First-principles data

hybrid DFT (HSE06) gives rhombohedral Al5As2Sb3 (No. 160) (remark: doubtful: it includes the strain energy of another functional's geometry) a ΔHf of -0.38 eV atom⁻¹.
WC predicts that trigonal Zr4Sn2CN (No. 164) has a calculated band-gap energy of 0.00 eV.